First-principles data

Task: estimate the HISS result for a Ge dangling bond (backed by two Si and one Ge) with added F near the interface of SiO2 on relaxed Si0.5Ge0.5(001) (0.9 Å into the Si0.5Ge0.5 from interface 1) (remark: one site in one model; shallow levels aren't counted; a lower structure may be missing).
Answer: sole stable charge state within the Si₀.₅Ge₀.₅ band gap 0.00 e